Simulation summary

an O vacancy in amorphous InGaZnO4 of low density (5.53 g/cm³) (168-atom sample no. 1, Fermi level at the conduction band minimum, against ½O2) was studied in HISS (remark: a learned potential made the glass; not checked against measurements), where its E_form,min + E_mig (long-range), charge +2 equals 4.99 eV.